Computed values

* YFeCu (Imma): GGA-PBE net moment 0.43 μB per atom
* Fe₃GaN (Pm-3m, cubic): WC net moment 0.85 μB per atom
* CoPd (P-3m1, trigonal): GGA-PBE net moment 1.06 μB per atom [experiment: CoPd (Fm-3m): saturation moment per atom = 1.16 μB (extrapolated to 0 K and infinite field, magnetic induction)]
* FeIrLi₂O₄ (R-3m, rhombohedral), at 1.5 GPa: GGA-PBEsol net moment 0.59 μB per atom